Q: What does DD-RSH-CAM give for N replacing Te (N_Te) in Cu₂InGaTe₂Se₂ in C2?
A: The transition level above valence band (0/-1) is 0.03 eV and the transition level below conduction band (0/-1) is 1.26 eV.

Q: What does HSE06 give for O vacancy in rutile GeO2 in P42/mnm (remark: further charges may be stable)?
A: The transition level above valence band (+2/0) is 2.56 eV and the transition level below conduction band (+2/0) is 1.19 eV.

Task: estimate the DD-RSH-CAM result for N replacing S (N_S) in KHfS₂F in P2₁/m (reduced coordinates (0.68, 0.25, 0.97), position 2e).
Answer: transition level above valence band (+1/-1) 1.34 eV and transition level below conduction band (+1/-1) 2.36 eV

Q: What does DD-RSH-CAM give for Li replacing Zn (Li_Zn) in ZnInAlO₄ in Cmcm (remark: further charges may be stable)?
A: The transition level above valence band (0/-1) is 2.20 eV and the transition level below conduction band (0/-1) is 2.69 eV.

Task: estimate the DD-RSH-CAM result for S vacancy in La3CuGeS7 in P63 (site 6c at 0.11 0.59 0.73) (remark: further charges may be stable).
Answer: transition level above valence band (+2/0) 1.26 eV and transition level below conduction band (+2/0) 1.79 eV

Q: What does r²SCAN with HSE06 band edges give for a vacant O site (Va_O) in Mg₂CdZnO₄ in I-42m (remark: further charges may be stable)?
A: The transition level above valence band (+2/+1) is 1.53 eV, the transition level below conduction band (+2/+1) is 1.45 eV, the transition level above valence band (+1/0) is 1.74 eV and the transition level below conduction band (+1/0) is 1.25 eV.

Task: estimate the DD-RSH-CAM result for Al on Hf's site in HfZr3O8 in I-42m.
Answer: transition level above valence band (+3/+2) 1.60 eV, transition level below conduction band (+3/+2) 5.22 eV, transition level above valence band (+2/+1) 1.71 eV, transition level below conduction band (+2/+1) 5.11 eV, transition level above valence band (+1/-1) 2.17 eV and transition level below conduction band (+1/-1) 4.65 eV

Q: What does HSE06 give for Mn on Mg's site in Mg2GeSiN4 in Pmn21?
A: The transition level above valence band (+2/+1) is 0.10 eV, the transition level below conduction band (+2/+1) is 3.87 eV, the transition level above valence band (+1/0) is 0.91 eV and the transition level below conduction band (+1/0) is 3.06 eV.

Q: What does HSE06 give for K on Ba's site in BaMo4O8(PO4)2 in I-42m (remark: further charges may be stable)?
A: The transition level above valence band (0/-1) is 1.10 eV and the transition level below conduction band (0/-1) is 2.12 eV.

Task: estimate the DD-RSH-CAM result for a Rh self-interstitial (Rhᵢ) in ScRhF₆ in R-3 (remark: further charges may be stable).
Answer: transition level above valence band (+3/+2) 1.98 eV, transition level below conduction band (+3/+2) 6.23 eV, transition level above valence band (+2/+1) 3.67 eV, transition level below conduction band (+2/+1) 4.54 eV, transition level above valence band (+1/0) 5.82 eV and transition level below conduction band (+1/0) 2.39 eV

Task: estimate the r²SCAN+rVV10 with HSE06 band edges result for I replacing Se (I_Se) in La₁₀Se₁₉ in P4₂/n (2a (0.25, 0.25, 0.25)).
Answer: transition level above valence band (+1/0) 1.04 eV and transition level below conduction band (+1/0) 0.01 eV

Task: estimate the HSE06 result for Mg replacing Ga (Mg_Ga) in Sr₃GaN₃ in P6₃/m.
Answer: transition level above valence band (+3/0) 0.45 eV, transition level below conduction band (+3/0) 0.98 eV, transition level above valence band (0/-1) 0.56 eV and transition level below conduction band (0/-1) 0.86 eV

Q: What does HSE06 give for Si replacing vanadium (Si_V) in V₂Te₂O₉ in P2₁/c (reduced coordinates (0.29, 0.54, 0.26), position 4e)?
A: The transition level above valence band (0/-1) is 0.97 eV and the transition level below conduction band (0/-1) is 2.26 eV.

Task: estimate the HSE06 result for F replacing S (F_S) in CsTmS₂ in R-3m (remark: 4f levels left out).
Answer: transition level above valence band (+1/0) 2.95 eV and transition level below conduction band (+1/0) 0.05 eV

Q: What does HSE06 give for S replacing O next to a vacant Ga site (S_O–Va_Ga) in monoclinic gallium sesquioxide (remark: S_O–v_Ga can rearrange into a lower defect)?
A: The transition level above valence band (0/-1) is 2.94 eV, the transition level below conduction band (0/-1) is 1.24 eV, the transition level above valence band (-1/-3) is 3.04 eV and the transition level below conduction band (-1/-3) is 1.14 eV.

Q: What does r²SCAN with HSE06 band edges give for Mg replacing La (Mg_La) in La(CN₂)Cl in P2₁/m (remark: further charges may be stable)?
A: The transition level above valence band (0/-1) is 0.98 eV and the transition level below conduction band (0/-1) is 3.68 eV.